Computed values

## OsC4O4 (#72)
rev-vdW-DF2 results
remark: doubtful
electron effective mass: 1.50 m_e

## potassium barium cadmium sulfide K2BaCd2S4 (#12)
HSE06 results
electron effective mass: 0.32 m_e

## wurtzite AlN (P63mc), +1.5% shear strain between [1-100] and [11-20]
HSE06 results
electron effective mass: 0.30 m_e

## ordered Mg0.375Cd0.25Zn0.375O (#8)
r²SCAN results
electron effective mass: 0.27 m_e

## tetragonal CaTiO3
vdW-DF-C09 results
remark: doubtful
electron effective mass: 0.75 m_e

## ordered Cs0.25Rb0.75Na0.5Li0.5Te (#42)
HSE06 results
electron effective mass: 0.24 m_e

## B2 SrTe, at 2 GPa
r²SCAN results
electron effective mass: 0.37 m_e

## C3H12InN (#160)
MVS results
electron effective mass: 1.37 m_e

## HgGeO3 (#167)
r²SCAN results
electron effective mass: 0.13 m_e

## magnesium zirconium telluride MgZrTe2 (#194), at 1 GPa
TM results
remark: doubtful: the gap is so narrow that the bands may be inverted
electron effective mass: 0.60 m_e

## C2H12Ga2N2 (#14), at 1 GPa
rVV10 results
electron effective mass: 1.22 m_e

## B5AlN4P2 (R3), +0.5% biaxial strain in the (0001) plane
r²SCAN results
electron effective mass: 0.70 m_e